Ca2MnCr2O8·2H2O (space group P-1, triclinic) was studied in r2SCAN+U shifted to the HSE06 gap, where its static refractive index n(0) equals 1.96, its high-frequency dielectric constant ε_∞ equals 3.83, its index of refraction n for 589 nm light equals 2.06, its long-wavelength birefringence equals 0.090, its optical birefringence at 589 nm equals 0.196 and its direct absorption onset at α = 1 μm⁻¹ equals 2.36 eV.
BRh2RuZr (space group P4/mmm, tetragonal) was studied in r²SCAN (remark: metallic, and in good metals electrons carry most of the heat), where its electronic contribution to the thermal conductivity at 300 K (Wiedemann–Franz law) equals 20 W/(m·K), its Pugh ratio (K/G) equals 2.03, its longitudinal wave velocity equals 6.39 km/s, its S-wave velocity V_S equals 3.49 km/s, its mean sound velocity v_m equals 3.89 km/s, its θ_Debye equals 482 K and its κ_ph,min equals 1.3 W/(m·K).